Simulation summary

Vanadium diffusing interstitially in diamond (C) (path: the lowest for long-range travel, charge 0) was studied in PBEsol, where its migration barrier equals 2.26 eV.

Within r2SCAN, Si migration by the interstitial mechanism in monoclinic HfO2 (P21/c) (path: the lowest for long-range travel within one plane, charge +4) (remark: not checked against measurements) is found to have a migration barrier of 2.36 eV, a migration volume (positive if pressure raises the barrier) of -5.1 Å³, a slope of the migration barrier with tensile biaxial strain in the (001) plane of -86 meV/% and a slope of the migration barrier with tensile strain under uniaxial stress along [100] of 142 meV/%.